Simulation summary

ωB97X-D3(BJ) predicts that the reactant complex of the gas-phase abstraction RhCl(CO)2 + SiH3 → Rh(CO)2 + SiH3Cl (doublet) has a Rh-Cl distance (bond that the reaction breaks) of 2.28 Å, a Rh-Cl Mayer bond order (bond that the reaction breaks) of 0.88, a Si-Cl distance (bond that the reaction forms) of 3.06 Å and a Si-Cl Mayer bond order (bond that the reaction forms) of 0.08.